[transition-state theory on ωB97M-V//r2SCAN+rVV10] amorphous Al2O3 surface with an OH density of 7.2 nm⁻², reaction [C4H9O3P]H* + Mo(NtBu)2(NMe2)2 → [C4H9O3P]Mo(NtBu)2(NMe2)* + HNMe2 (Mo(NtBu)2(NMe2)2 = bis(tert-butylimido)bis(dimethylamido)molybdenum) at a full inhibitor layer of butylphosphonic acid (bound by BuPO3H2 + OH* → PC4H10O3* + H2O; 5.4 per nm²), less one molecule per cell,, 1.11 nm² periodic slab, gas held at 10 Pa (remark: not checked against measurements; an upper limit; one patch of a glass that a learned potential made; the reference layer relaxed to a lower form; the slab has a lower form; with estimated vibrations): log10 of the reaction probability per surface collision at 250 °C = 0.0
[HISS] Si dangling-bond centre with three Si neighbours near the interface of SiO2 and Si0.75Ge0.25(001) strained to Si, within Si0.75Ge0.25, 0.8 Å from interface no. 2 (remark: one site in one model; the same calculation in HSE06 failed its lab check on Si and SiC): effective correlation energy U_eff at charge state 0 = 1.24 eV
[HISS] oxygen vacancy with incorporated hydrogen near the interface between amorphous HfO2 and the amorphous InGaZnO4 beneath it, at a depth of 5.7 Å in amorphous HfO2 from interface 1 (remark: one site in one model; a lower structure may be missing; the passivant doesn't stay bonded at the defect; includes a wider rearrangement of the stack; not checked against measurements): detachment energy of hydrogen as a free atom when the Fermi level lies at the valence band edge of amorphous InGaZnO4 = 6.59 eV, binding energy of H relative to a free H atom (positive if bound), Fermi level at midgap of amorphous InGaZnO4 = 4.81 eV, binding energy Eb referenced to an isolated H atom, positive for a bound state, for the Fermi level at the conduction band minimum of amorphous InGaZnO4 = 3.04 eV
[PBEsol on r2SCAN geometries] extra Mg atom in ordinary-density amorphous SiO2 built by bond switching, averaged over the lowest-energy site in each cell (remark: not checked against measurements; the glass is a bond-switching model): (2+/0) charge transition level above the VBM = 3.12 eV
[rev-vdW-DF2//r2SCAN+rVV10] clean AlN(0001)-2×2 with Al adatoms, reaction SiH4(g) → SiH3* + H* (dissociative adsorption; SiH3 goes to the Al adatom and H to the Al rest atom) at an adatom and the nearest rest atom (bare Al and bare Al), 1.00 nm² cell (remark: r2SCAN+rVV10 missed its lab check on barriers; other bonds change too; the product isn't quite the equation's): reverse barrier (from an intermediate) = 1.14 eV
[RPBE//r2SCAN+rVV10] initially bare Al(100), after adsorbing 12.6 F per nm², 1.27 nm² cell (remark: a rebuilt layer, which a real surface needn't reach; r2SCAN+rVV10 missed its lab check on level shifts): WF = 3.98 eV, work function change relative to the unmodified surface = -0.26 eV
[LAK on r2SCAN geometries] 4H-SiC (P63mc) with Sb on 1.56% of the Si sites (7.6×10²⁰ cm⁻³), periodic array of neutral dopants, site beside 4 C (hexagonal), at the undoped r2SCAN lattice, site symmetry 3m, no spin-orbit coupling (remark: the same calculation in HSE06 missed its lab check; another form is close in energy, and other methods may prefer it): calculated energy gap change of the dopant-free host with an equal number of excess electrons in a homogeneous neutralizing background = -0.019 eV, electron optical effective mass (undoped host, same electron concentration, jellium background) = 0.432 m₀, unscreened ħω_p (undoped host, same electron count, jellium background) = 1.55 eV
[rev-vdW-DF2] the reaction AlH(dmap)* → AlH* + dmap* on Cu(111), dmap: 1-dimethylamino-2-propoxide (remark: this method missed its lab check; the saddle has no imaginary mode on a rigid slab; DFT didn't follow the whole path): barrier height from the adsorbed reactant to the transition state = 1.73 eV
[r2SCAN+rVV10] bare a-InGaZnO4, etch step *ZnBr + HBr(g) → *ZnBr-Br + H (on 1 O) (HBr splitting its H-Br bond; once the site has reacted with 1 HBr), at a site with one Zn that starts bonded to O at 1.95, O at 2.03, O at 2.04 and Br at 2.41 Å, 1.16 nm² cell (remark: one patch of a glass that a learned potential made): HOMO level of the slab before the etch step (E_vac = 0) = -7.12 eV, E_LUMO − E_vac of the slab before reaction = -5.40 eV, change Δp in the outward component of the cell's electric dipole moment from the starting surface to the activated complex = -0.23 e Å
[PBE0-D3(BJ)//ωB97X-D3(BJ)] LuOF → LuO + F (gas phase) (remark: not checked against measurements): bond cleavage energy at 0 K = 5.54 eV
[r2SCAN-D4/SMD//B3LYP-D4 with 12 explicit outer waters] the aqueous equilibrium [Ce(H2O)9]⁴⁺ + H3SiO4⁻ ⇌ [Ce(H3SiO4)(H2O)7]³⁺ + 2 H2O, ligand, in any protonation state: silicate (remark: the same calculation in ωB97M-V/SMD missed its lab check; the method's mean absolute error on like measurements is 1.9 log units): log10 of the stability constant at 25 °C = 7.5
[r2SCAN with HSE06 band edges] Al7InN8 (#8), As interstitial, chemically ordered alloy, μ_As − μ_As(element) = -0.78 eV (remark: a lower state may be missing; not converged with the cell's size; not checked against measurements): formation energy at the VBM for charge state -1 = 11.37 eV
[RPBE ΔSCF on r2SCAN+rVV10 geometries] bare RuAl(110) surface, surface Al atom (bonded to 6 Ru and 4 Al, and to Ru of the adsorbate; level with the adsorbate-free surface's top heavy atom; one of 2 alike) beside intact adsorbed (2,4-dimethylpentadienyl)(ethylcyclopentadienyl)ruthenium, adsorbate coverage of 1.00 per nm² (remark: its lab check passed, but had no case like this; partly dissociated, with a bond stretched by over 18%): aluminum 2p3/2 core-electron binding energy shift (ΔCEBE) from the same level in the substrate = 0.08 eV
[RPBE ΔSCF on r2SCAN+rVV10 geometries] bare Ir(111), C atom (bonded to 3 C, and to Ir of the surface) of intact adsorbed (1,3-cyclohexadiene)(methylcyclopentadienyl)iridium, coverage 0.98 per nm² (remark: its lab check passed, but had no case like this; partly dissociated, with a bond stretched by over 18%): C 1s BE (vs. EF, one-point calibration to experiment) = 284.51 eV
[scalar-relativistic r2SCAN] isolated system of one neutral copper atom and one neutral rhodium atom, spin-polarized (unrestricted), lowest state found: expectation value of the total spin-squared operator S² at r = 0.3 Å = 0.00, expectation value of the total spin-squared operator S² at r = 0.35 Å = 0.00, expectation value of the total spin-squared operator S² at r = 0.4 Å = 0.00, expectation value of the total spin-squared operator S² at r = 0.45 Å = 0.00, expectation value of the total spin-squared operator S² at r = 0.5 Å = 0.87, expectation value of the total spin-squared operator S² at r = 0.6 Å = 0.00
[r²SCAN] cobalt disilicide (#225), fluorite structure, uniaxial compression along [111], other stress components relaxed: Young's modulus E in the linear elastic regime = 265 GPa
[RPBE-D3//r2SCAN+rVV10] Hf(OMe)4 adsorbed on β-Si3N4(0001) with 6.0 NH2 and 6.0 NH per nm², 0.67 intact molecules per nm² (remark: not checked against measurements; counts from the monomer, though the vapour can be largely dimers): binding energy to the surface (negative if bound) = -1.18 eV
[ωB97X-D3(BJ)] gaseous SnMe3(OMe)⁻, doublet, anion of: methoxotrimethyltin (remark: the ion is at best metastable): max. Hirshfeld spin population per Me ligand = 0.22, Hirshfeld spin population on the methoxy ligand = 0.19
[scalar-relativistic r2SCAN] isolated system of one neutral vanadium atom and one neutral nickel atom, energetically lowest electronic state obtained: HOMO energy at 1.8 Å = -3.50 eV, HOMO energy at 2 Å = -3.43 eV
[RPBE-D3//r2SCAN+rVV10] dicobalt hexacarbonyl tert-butylacetylene adsorbed on hydroxylated monoclinic ZrO2(-111), with 4.5 bridging OH per nm², coverage 0.75 per nm², reacted: 1 of its O on 1 Zr, 1 of its Co on 1 O, rearranged, and in the adsorbate 1 Co-C bond opened and 1 C-C and 1 Co-C bonds formed, and in the surface 1 Zr-O bond opened (remark: not checked against measurements; other products may be lower): reactive adsorption energy E_ads vs. gas-phase adsorbate (more negative = stronger binding) = -0.95 eV
[r²SCAN] zinc blende gallium arsenide (#216), vanadium on the Ga site, net magnetization 2 μB (q = 0), 3 μB (q = -1) (remark: one charge would lose its carrier to a band; such energies were too low in their lab check): vertical photoluminescence energy for hole capture at charge -1 = 0.95 eV
[r²SCAN] amorphous In-Zn-O with In:Zn = 1:1, O atom (neighbours In at 2.06 Å (which has 5 O), In at 2.14 Å (5 O), In at 2.19 Å (6 O); 3.16 Å from the defect) at an O vacancy (charge 0; the missing O was bonded to 3 In and 1 Zn; nearest metals In at 2.0 Å, In at 2.4 Å, Zn at 2.6 Å, In at 2.8 Å and Zn at 3.4 Å) (remark: not checked against measurements; a learned potential made the glass; with the core hole its sign may differ): O 1s binding energy shift in the initial-state approximation, relative to the O mean in the pristine film = -0.36 eV, initial-state contribution to the O 1s binding energy shift, referenced to the same atom with no defect present = -0.76 eV
[r²SCAN] aluminum substituted for silicon at the coincidence interface joining the silicon-terminated (111) faces of CoSi2 and 3C-SiC, 1 solute per 1.10 nm², 9:13 surface unit cell match, twist angle 13.9°, SiC strain 1.5% and 1.5% (remark: not checked against measurements; an idealized interface, with no sites tried inside the SiC): ΔEFS of a substitutional solute, bulk CoSi2 site to CoSi2 fracture surface (negative if bound) = -0.06 eV
[ωB97M-V//ωB97X-D3(BJ)] gaseous Mo(OH)2F2 (remark: the singlet is spin-contaminated, so the true gap may be twice this): E(singlet) − E(triplet) = 34.4 kJ/mol